Computed values

| formula | case | functional | remark | potential energy referenced to the undisturbed surface and a distant projectile [eV] |
|---|---|---|---|---|
| Si(100)-(2×1), with one Cl on each dimer atom | one impact of a neutral 25 eV Ar atom, incident along the normal, aimed at a point 0.1 Å from the middle of the widest gap between the top atoms, on a line that passes 1.90 Å from Si 1.2 Å below the top and 0.15 Å from Si 2.5 Å below the top, slab at 0 K, at the moment of the greatest force on the projectile | RPBE on r2SCAN geometries | not checked against measurements; one trajectory, not a mean | 14.35 |
| clean Pt(111) | one impact of a neutral 6.8 eV Xe atom, incident at 45° from the normal, on a line that passes 1.34 Å from Pt at the top and 1.03 Å from Pt at the top, slab at 0 K, at the moment of the greatest force on the projectile | PBEsol on r2SCAN geometries | not checked against measurements; one trajectory, not a mean | 2.28 |
| clean W(100) | one impact of a neutral 15 eV He atom, incident along the normal, on a line that passes 1.36 Å from W at the top and 1.23 Å from W 1.5 Å below the top, slab at 0 K, at the moment of the greatest force on the projectile | r2SCAN | not checked against measurements; one trajectory, not a mean | 11.41 |
| fluorinated ($\bar{1}$11)-oriented surface of monoclinic-phase HfO$_{2}$ with fluorine at 18.3 atoms per square nanometre | one impact of a neutral 15 eV Ar atom, incident along the normal, aimed at a point 0.1 Å from the highest atom, which is F, on a line that passes 0.08 Å from F 1.8 Å above the top and 0.69 Å from Hf at the top, slab at 0 K, at the moment of the greatest force on the projectile | r2SCAN+rVV10 on r2SCAN geometries | not checked against measurements; one trajectory, not a mean | 7.98 |
| graphite (0001) | one impact of a neutral 14 eV Ar atom, incident at 45° from the normal, on a line that passes 1.90 Å from C at the top and 1.47 Å from C at the top, slab at 0 K, at the moment of the greatest force on the projectile | r2SCAN | not checked against measurements; one trajectory, not a mean | 5.20 |